Crystal; Space group; System; Method; Remark; Formation energy [eV]
Pb5Se3Te2; Immm; neutral Pb vacancy (site 1 of 3), 30-atom cell, from the pure elements; r²SCAN; -; 2.25
Mo4S2SeTe5; P3m1; neutral V_{Mo} defect (site 1 of 4), 36-atom cell, from the pure elements; r²SCAN+rVV10; -; 3.68
Tl2Cr2PbO8; R-3m; neutral Cr-on-Tl antisite, 26-atom cell, from the pure elements; SCAN+rVV10; doubtful: it includes the strain energy of another functional's geometry; 0.52
beta-CaB2H8; P4_2/m; neutral V_{Ca} defect, 44-atom cell, from the pure elements; GGA-PBEsol; -; 8.60
CaMgIn; P31m; neutral V_{Mg} defect, 27-atom cell, from the pure elements; GGA-PBEsol; -; 1.41
MgBi4O8; P-1; neutral V_{Bi} defect (site 2 of 3), 26-atom cell, from the pure elements; vdW-DF-cx; doubtful: it includes the strain energy of another functional's geometry; 6.04
Y6ZnTe3S2; C2/m; neutral Te_{Y} defect (site 2 of 2), 36-atom cell, from the pure elements; r²SCAN+rVV10+SOC; doubtful: it includes the strain energy of another functional's geometry; 1.68
Sr2Rh3AgSb4; P-4m2; neutral Rh-on-Sb antisite (site 2 of 3), 30-atom cell, from the pure elements; rev-vdW-DF2; doubtful: it includes the strain energy of another functional's geometry; 0.63
WMn2Ga; Fm-3m; neutral Mn-on-Ga antisite, 32-atom cell, from the pure elements; PET-OMat-S (machine-learned potential); -; 0.31
NiAgCu2; I4/mmm; neutral Cu_{Ag} defect, 32-atom cell, from the pure elements; r²SCAN+rVV10; -; -0.39
Y6GaAs2Se3; C2/m; neutral C_{i} defect, 36-atom cell, from the pure elements; HSE; doubtful: it includes the strain energy of another functional's geometry; 1.23
Ca2PtAl3; R-3m; neutral Ca-on-Al antisite, 24-atom cell, from the pure elements; HSE; doubtful: it includes the strain energy of another functional's geometry; 2.02